crystal; case; theory; remark; result
adsorbed C2H5 on Ir(111) with preadsorbed CH2CHCH2 at 2.9 per nm²; 1.03 nm² cell; optB88-vdW//rev-vdW-DF2; the same calculation in rev-vdW-DF2 missed its lab check on clean surfaces; "formation energy (against CH4(g) and H2(g)) 0.96 eV; change in adsorption energy from the clean surface (positive if weaker) 0.21 eV"
CH3O adsorbed on Ru(0001) precovered with 2.9 PF3 per nm²; 1.02 nm² cell; rev-vdW-DF2; this method missed its lab check on clean surfaces; "formation energy (against CH4(g), H2O(g) and H2(g)) 0.30 eV; change in adsorption energy from the clean surface (positive if weaker) -0.04 eV"
interstitial-type H defect near the boundary of non-crystalline Al2O3 on non-crystalline InGa3Zn2O8; 5.5 Å into the amorphous InGa3Zn2O8 from interface 2, bonded to 1 O at charge +1, bonded to 2 Ga at charge -1, Fermi level at the VBM of amorphous InGa3Zn2O8, against H2 molecules; hybrid DFT (HSE06); "one site in one model; its depth differs with its charge; not checked against measurements"; "formation energy (charge +1) -3.38 eV; formation energy (charge -1) 3.86 eV"
Mo(acac)2/Mo(111); acac: acetylacetonate; RPBE//rev-vdW-DF2; the same calculation in rev-vdW-DF2 missed its lab check; formation energy (against Mo(s), CH4(g), H2O(g) and H2(g)) 9.99 eV
N on Si's site near the interface of pseudomorphic Si0.75Ge0.25 on Si(001); 3.7 Å into the Si from interface 1, at a site bonded to 4 Si, Fermi level at the VBM of Si0.75Ge0.25, against N2 molecules and Si; DFT (r2SCAN); "one site in one model; not checked against measurements"; "formation energy (charge +1) 1.54 eV; formation energy (charge 0) 1.44 eV; formation energy (charge -1) 1.85 eV"
Mo(NH3)(PF3)4 adsorbate on the mixed molybdenum/nitrogen termination of beta-Mo2N(001); -; r2SCAN+rVV10//rev-vdW-DF2; "the same calculation in rev-vdW-DF2 missed its lab check; some starts fell apart, so it may be short-lived"; formation energy (against Mo(s), HF(g), PH3(g), NH3(g) and H2(g)) -11.08 eV
molybdenum on the silicon site near the a-SiO2/1L-MoS2 interface; 5.3 Å into the amorphous SiO2 from interface 2, at a site bonded to 4 O, Fermi level at the VBM of monolayer MoS2, against bcc Mo and Si; r2SCAN+rVV10; "one site in one model; not checked against measurements"; "formation energy (charge +1) 4.65 eV; formation energy (charge 0) 5.18 eV"
interstitial O near the interface of SiO2 on 4H-SiC(1-100); 0.1 Å into the amorphous SiO2 from interface 2, bonded to 1 C + 2 Si at charge +2, bonded to 2 Si at charge -2, Fermi level at the VBM of 4H-SiC, against O2 molecules; DFT (r2SCAN); "one site in one model; not checked against measurements"; "formation energy (charge +2) -1.89 eV; formation energy (charge +1) -2.04 eV; formation energy (charge 0) -1.35 eV"
atomic Al adsorbed on Al/Rh-terminated RhAl(110) precovered with 4.0 Cl per nm²; 1.01 nm² cell; optB88-vdW//rev-vdW-DF2; "the same calculation in rev-vdW-DF2 missed its lab check on clean surfaces; the layer rearranges into a higher form than its reference, and a lower one may exist; an adsorbed state may be short-lived"; "formation energy (against Al(s)) -0.30 eV; change in adsorption energy from the clean surface (positive if weaker) 0.34 eV"
oxygen vacancy (V_O) in the vicinity of the SiO2/GaN(1-100) interface; 1.5 Å into the amorphous SiO2 from interface 1, at a site bonded to 2 Si, Fermi level at the VBM of GaN, against O2 molecules; hybrid DFT (HSE06); "one site in one model; not checked against measurements"; formation energy (charge 0) 5.08 eV
CCCHCCF2 adsorbed on Al/Cu-terminated θ-CuAl2(101); -; r2SCAN+rVV10//rev-vdW-DF2; the same calculation in rev-vdW-DF2 missed its lab check; formation energy (against CH4(g), HF(g) and H2(g)) 9.40 eV
SiCl2CH3 on Co/Si-terminated CoSi2(110); -; RPBE//rev-vdW-DF2; the same calculation in rev-vdW-DF2 missed its lab check; formation energy (against CH4(g), SiH4(g), HCl(g) and H2(g)) -1.33 eV
substitutional chlorine impurity (Cl_O) in an amorphous oxide of In and Ga in the atomic ratio 1:2; at an O site originally bonded to Ga at 1.88 Å, Ga at 1.94 Å, Ga at 2.03 Å, Ga at 2.07 Å, Fermi level at the conduction band minimum, against ½Cl2 and ½O2; HISS; "a learned potential made the glass; not checked against measurements; one site in one model; includes a lasting rearrangement of the glass"; formation energy (charge +1) 3.59 eV
H interstitial defect in the vicinity of the orthorhombic HfO2(100)/a-Al2O3 interface; 3.6 Å into the amorphous Al2O3 from interface 1, bonded to 1 O at charge +1, bonded to 2 Al at charge -1, Fermi level at the VBM of orthorhombic HfO2, against H2 molecules; hybrid DFT (HSE06); "one site in one model; includes a wider rearrangement of the stack; not checked against measurements"; formation energy (charge +1) -3.10 eV
interstitial O near the Si(001)/HfSiO4 interface; 0.5 Å into the Si from interface 2, the lower (001) face of Si against HfSiO4, bonded to 2 Si at charge 0, Fermi level at the VBM of Si, against O2 molecules; DFT (r2SCAN); "one site in one model; not checked against measurements"; formation energy (charge 0) -4.39 eV
V_O defect in the vicinity of the interface between Al2O3 and the In-terminated (001) surface of InP; 1.1 Å into the amorphous Al2O3 from interface 1, the upper cation-terminated (001) face of InP against Al2O3, at a site bonded to 2 Al + 1 In, Fermi level at the VBM of InP, against O2 molecules; hybrid DFT (HSE06); "one site in one model; a lower structure may be missing; not checked against measurements"; formation energy (charge +2) 2.24 eV
O interstitial in amorphous In-Zn-O (In:Zn = 5:1); at a site where it rests at charge 0 as a peroxide ion, with O bonded to Zn at 1.98 Å, Zn at 2.05 Å, In at 2.22 Å, and O bonded to Zn at 2.01 Å, In at 2.42 Å, In at 2.44 Å, Fermi level at the conduction band minimum, against ½O2; hybrid DFT (HSE06); "a learned potential made the glass; not checked against measurements, and a related check on crystals missed; one site in one model; includes a lasting rearrangement of the glass"; formation energy (charge -2) -0.28 eV
SiH adsorbed on the Rh(100) surface; -; r2SCAN+rVV10//rev-vdW-DF2; the same calculation in rev-vdW-DF2 missed its lab check; formation energy (against SiH4(g) and H2(g)) -2.79 eV
SiH3SiH2 adsorbed on the PF3-precovered Si-terminated NiSi2(111) surface (1.7 PF3/nm²); 1.15 nm² cell; r2SCAN+rVV10//rev-vdW-DF2; "the same calculation in rev-vdW-DF2 missed its lab check on clean surfaces; an adsorbed state may be short-lived"; "formation energy (against SiH4(g) and H2(g)) -0.87 eV; change in adsorption energy from the clean surface (positive if weaker) -0.08 eV"
SiHI2 on Ni/Si-terminated NiSi(111) + 0.6 iPr-dad/nm² precoverage; 1.54 nm² cell, iPr-dad: 1,4-diisopropyl-1,4-diazabutadiene; r2SCAN+rVV10//rev-vdW-DF2; the same calculation in rev-vdW-DF2 missed its lab check on clean surfaces; formation energy (against HI(g), SiH4(g) and H2(g)) -2.94 eV
Cu(CF3C(O)CC(CF3)O)(hfac) adsorbed on Al/Cu-terminated η2-CuAl(001) (axes b < c < a); hfac: hexafluoroacetylacetonate; optB88-vdW//rev-vdW-DF2; "the same calculation in rev-vdW-DF2 missed its lab check; some starts fell apart, so it may be short-lived"; formation energy (against Cu(s), H2O(g), CH4(g), HF(g) and H2(g)) 14.22 eV
Al(N(CH3)2)F adsorbed on Al-terminated D023-ZrAl3(110); -; optB88-vdW//rev-vdW-DF2; the same calculation in rev-vdW-DF2 missed its lab check; formation energy (against Al(s), CH4(g), NH3(g), HF(g) and H2(g)) -1.73 eV
Ru(chd)(CO)2 adsorbed on Al/Ru-terminated RuAl(110); chd: 1,3-cyclohexadiene; optB88-vdW//rev-vdW-DF2; the same calculation in rev-vdW-DF2 missed its lab check; formation energy (against Ru(s), CH4(g), H2O(g) and H2(g)) 6.89 eV
interstitial H near the SiO2/Al0.25Ga0.75N interfaces on both polar faces; 2.6 Å into the Al0.25Ga0.75N from interface 2, the N face, (000-1), of Al0.25Ga0.75N against SiO2, bonded to 1 N at charge +1, bonded to 3 Al at charge -1, Fermi level at the VBM of Al0.25Ga0.75N, against H2 molecules; DFT (r2SCAN); "one site in one model; the H stays a proton, with its electrons on the stack's own atoms; not checked against measurements"; formation energy (charge 0) 2.12 eV
AlH(iPr-amd) adsorbed on Al-terminated Ni2Al3(10-11); iPr-amd: N,N'-diisopropylacetamidinate; RPBE//rev-vdW-DF2; the same calculation in rev-vdW-DF2 missed its lab check; formation energy (against Al(s), CH4(g), NH3(g) and H2(g)) 7.59 eV
H at an interstitial site in amorphous In-Sn-Zn oxide (In:Sn:Zn = 1:1:1 at. ratio); mean over 5 sites with 1 In + 1 Sn around the site, Fermi level at the conduction band minimum, against ½H2; hybrid DFT (HSE06); "a learned potential made the glass; not checked against measurements"; formation energy (charge -1, counting only the hydride at -1) 1.56 eV
MoF adsorbed on Si-terminated Mo3Si(110) precovered with 14.8 Si per nm²; 1.35 nm² cell; optB88-vdW//rev-vdW-DF2; "the same calculation in rev-vdW-DF2 missed its lab check on clean surfaces; the surface itself rearranges; the layer has a lower arrangement that the search missed"; "formation energy (against Mo(s), HF(g) and H2(g)) -0.86 eV; change in adsorption energy from the clean surface (positive if weaker) -0.31 eV"
SiH3SiH2SiH2 on NbSi2(10-12) with Si termination and an Cl precoverage of 9.1 per nm²; 1.53 nm² cell; RPBE//rev-vdW-DF2; "the same calculation in rev-vdW-DF2 missed its lab check on clean surfaces; the surface itself rearranges; the layer rearranges into a higher form than its reference, and a lower one may exist; the layer has a lower arrangement that the search missed; the search may have missed a lower arrangement of the layer; may include a further rebuilding of the surface"; formation energy (against SiH4(g) and H2(g)) 0.24 eV
interstitial O in amorphous In-Ga-Zn oxide (In:Ga:Zn = 2:3:1); at a site where it rests at charge 0 as a peroxide ion, with O bonded to Ga at 1.97 Å, In at 2.33 Å, In at 2.57 Å, and O bonded to In at 2.28 Å, In at 2.43 Å, Fermi level at the conduction band minimum, against ½O2; hybrid DFT (HSE06); "a learned potential made the glass; not checked against measurements, and a related check on crystals missed; one site in one model"; "formation energy (charge 0) 0.92 eV; formation energy (charge -2) -1.47 eV"
Hf(CH3)Cp2 adsorbed on Hf/N-terminated HfN(100); -; r2SCAN+rVV10//rev-vdW-DF2; the same calculation in rev-vdW-DF2 missed its lab check; formation energy (against Hf(s), CH4(g) and H2(g)) 10.00 eV
selenium vacancy near the interface of amorphous Al2O3 on monolayer WSe2; 1.6 Å into the monolayer WSe2 from interface 1, at a site bonded to 3 W, Fermi level at the VBM of monolayer WSe2, against trigonal Se; HISS; "one site in one model; not checked against measurements"; formation energy (charge -1) 4.42 eV
interstitial Zn near the interface of amorphous SiO2 on amorphous InGaZnO4 (model 2); 0.7 Å into the amorphous SiO2 from interface 1, bonded to 4 O at charge +2, bonded to 4 O at charge 0, Fermi level at the VBM of amorphous InGaZnO4, against hcp Zn; DFT (r2SCAN); "one site in one model; not converged with the cell's size; not checked against measurements"; formation energy (charge +1) -1.42 eV